When the 99Ru Mössbauer resonance in strontium ruthenium oxide Sr3Ru4O12 (I4/mmm) is calculated with DFT (r2SCAN), the isomer shift against Ru metal (Ru) is -0.19 mm/s and the quadrupole coupling (Ru) is 0.08 mm/s.